HfSnS2Se2 (space group P3m1, #156), -2.4% biaxial strain in the (0001) plane by PBE+D3(BJ) -> lattice strain perpendicular to the (0001) planes 1.316 %
CrNbS4 (space group P-6m2, #187), -0.5% biaxial strain in the (0001) plane by rVV10 (remark: doubtful) -> lattice strain perpendicular to the (0001) planes 0.253 %